First-principles data

[DFT-r2SCAN] Al2Te2BrI [#8] (remark: doubtful: it includes the strain energy of another functional's geometry): ΔE_f = -0.85 eV atom⁻¹